DFT results

Task: estimate the r2SCAN result for Ba₄O₁₉Ta₆ (space group I23, No. 197) (face: (1 0 0)).
Answer: surface energy of the most stable (100) termination 0.75 J m-2